Computed values

lithium hafnate (Li2HfO3) [C2/m, no. 12]; r2SCAN meta-GGA; elastic shear modulus: 55 GPa; E-modulus: 139 GPa
La2Ni2Se [P6_3/mmc, no. 194], (20-23) surface plane; r2SCAN meta-GGA (remark: perhaps lowered by a distortion); surface energy γ: 1.04 J m⁻²